Simulation summary

- scission by aqueous OH⁻ of the Nb–N bond in a NbO(OH)2-NHNbO(OH)2 cluster modeling the oxidized surface of niobium nitride, extra explicit H2O: 3, etchant: 1 mol/L, reaction type: hydrolysis: r²SCAN-D4/SMD//B3LYP-D4 (remark: this method missed its lab check; includes the metal's uptake of water; the metal may hold too few waters; forms with a further bridge, which can be much lower, were left out) complexation free energy at 25 °C (reactant complex minus separated reactants) -119.6 kJ/mol, G(TS) − ΣG(isolated reactants) for Nb–N bond cleavage at 25 °C -70.7 kJ/mol, G(product complex) − G(separated reactants) at 25 °C -153.7 kJ/mol
- Si-I, substitutional N next to substitutional Se, charge 0, C3v symmetry, local vibrational mode: the only one, 2-fold degenerate: RPBE at r²SCAN's lattice harmonic vibrational frequency (64-site supercell, single k-point) 642 1/cm
- bare Ru(0001), reaction HfCl4 → HfCl3* + Cl* at a full inhibitor layer of benzotriazole (bound by benzotriazole → C6H5N3*; 1.9 per nm²), less one molecule per cell,, 1.57 nm² cell: r²SCAN+rVV10 (remark: not checked against measurements) saddle-point energy relative to the isolated reactants -3.03 eV, surface reaction barrier starting from the adsorbed state 0.07 eV, ΔE‡ shift of the TS level by the inhibitor (inhibited − uninhibited, best site on each) -0.21 eV, reaction energy from the separated reactants to the adsorbed products -3.07 eV
- beta-PbLi in No. 221: r2SCAN meta-GGA (remark: not checked against measurements; the lattice has imaginary phonons at 295 K in one or more functionals) spin-summed Fermi surface area 36.6 Å⁻², vF (Fermi-surface average) 15.7 ×10⁵ m/s, Fermi-level DOS per atom 0.325 states/(eV atom)
- HfIrSn in P-62m, r2SCAN structure: HSE06 + Boltzmann transport with a constant mean free path (remark: the same calculation in r2SCAN missed its lab check; so anisotropic that a polycrystal's value can lie far from the mean; numerically unsure, as it hardly conducts in one direction) single-band carrier concentration at 295 K from the absolute value of the mean RH 0.138 ×10²² cm⁻³
- an antiparallel bilayer of HfSe2 in AbC AcB stacking, at -4% biaxial strain, sites lettered from the bottom, anions in capitals: optB86b-vdW (remark: not checked against measurements; rough, as the gap is nearly or fully closed) potential step ΔV (upper minus lower vacuum) 13.8 mV, wavenumber of the rigid-layer shear mode 11.2 1/cm, LB mode frequency (rigid-layer approximation) 27.4 1/cm, average electrostatic potential at the top-layer atoms relative to the bottom-layer atoms -2.3 mV
- exit-channel complex of the gas-phase TaI5 + AlH3 → TaHI4 + AlH2I ligand exchange, singlet state: ωB97X-D3(BJ) I–Al Mayer BO (additional inter-reactant bond) 0.68, net Hirshfeld charge on the first reactant moiety 0.04 e
- the reaction W(N(CH3)2)* + O* → W(CH3NCH2)* + OH* on W(110): optB88-vdW//rev-vdW-DF2 (remark: this method puts whole depositions too far uphill) reaction energy at infinite separation of the adsorbed species 0.69 eV
- gas-phase reaction MoCl4 + NH3 → MoCl3(NH2) + HCl: ωB97M-V//PBE0-D3(BJ) (remark: not checked against measurements; the barrier from the reactants' complex may be much higher) ΔH‡ (298 K), one step, relative to separated reactants 50.9 kJ/mol, GTS − ΣG(separated reactants) at 298 K and 1 bar, one step 90 kJ/mol, GTS − ΣG(separated reactants) at 500 K and 1 bar, one step 117 kJ/mol, GTS − ΣG(separated reactants) at 700 K and 1 bar, one step 142 kJ/mol
- reaction Cu(hfac)(cod)* → Cu(CF3C(O)CC(CF3)O)(cod)* + H* on Cu(111), cod: 1,5-cyclooctadiene, hfac: hexafluoroacetylacetonate: rev-vdW-DF2 (remark: this method puts whole depositions too far uphill) reaction energy at infinite separation of the adsorbed species 0.31 eV
- a-InGaZnO4 (cooled at 270 K/ps) with interstitial F, fluoride site at q = -1, bond lengths F–Zn 1.99 and 2.36 Å, F–In 2.09 Å, EF at the CBM, referenced to ½F2: HSE06 hybrid DFT (remark: a learned potential made the glass; not checked against measurements; one site in one model) E^f (q = -1) -3.14 eV
- a-SiO2 (4.1 OH/nm²), reaction O-H* + HfCp(NMe2)3 → O-Hf(C5H5)(NMe2)2* + HNMe2 (HfCp(NMe2)3 = (cyclopentadienyl)tris(dimethylamido)hafnium) at a full inhibitor layer of butyl(dimethylamino)dimethylsilane (bound by SiMe2(nBu)(NMe2) + H* → SiC6H15* + C2H7N; 2.1 per nm²), less one molecule per cell,, 1.45 nm² supercell: ωB97M-V//r²SCAN+rVV10 (remark: not checked against measurements; one patch of a glass that a learned potential made; the slab has a lower form) reaction energy from the separated reactants to the adsorbed products -2.31 eV, reaction energy to the fully separated products, referenced to the separated reactants -1.61 eV
- Nb adatom on a free-standing GaS monolayer containing a single top-layer S vacancy: r²SCAN+rVV10 (remark: not checked against measurements; the atom pulls one of the sheet's from its place; leaving the opening costs more) out-of-plane migration barrier through the layer, starting at the deepest site 3.11 eV
- 4H-SiC in P63mc, B on Si's site next to interstitial O, 4H polytype, charge 0, spin 1/2, on the hexagonal site of Si, about C1 symmetry, nucleus: Si with 4 C at 1.87 to 1.89 Å, 4.52 Å from the atom with the most spin: HSE06 hybrid DFT site spin magnetisation (Voronoi-cell integration) 0.009 electrons, s-orbital spin population in the atom's PAW sphere 0.001 electrons, p-projected spin magnetization within the atom's PAW sphere 0.004 electrons, integrated d spin density inside the atomic PAW sphere 0.001 electrons
- N2O on hydroxylated wz-ZnO(0001) with 5.6 nm⁻² bridging OH, molecularly adsorbed at 0.92 per nm²: rev-vdW-DF2//r²SCAN+rVV10 (remark: not checked against measurements; the slab has an unscreened polarization field) E_slab+ads − E_slab − E_ads,free -0.19 eV
- β-phase Ga2O3 (010) facet with a hydroxyl layer of 5.8 terminally bound and 5.8 bridge-bonded OH per nm², C atom (in C2H5S; bonded to 2 H, C and S) of the adsorbed product of the step OH* + EtSH → SEt* + H2O, coverage 0.73 × 10¹⁴ cm⁻²: HSE06 ΔSCF on r²SCAN+rVV10 geometries (remark: its lab check passed, but had no case like this; the product may have lower forms) BE(C 1s) relative to E_vac of the surface prior to adsorption (single-line experimental calibration) 290.23 eV